Computed values

The (100) surface of MnP-type PtGe (Pnma) (11.5 Å film) was studied in DFT-PBEsol, where its density of states within about 0.2 eV of the Fermi level equals 0.329 states/eV per atom.
the Hf4ZnSi(100) surface (I422, no. 97) (6.6 Å thick film) was studied in DFT-PBE, where its density of states within about 0.2 eV of the Fermi level equals 1.061 states/eV per atom.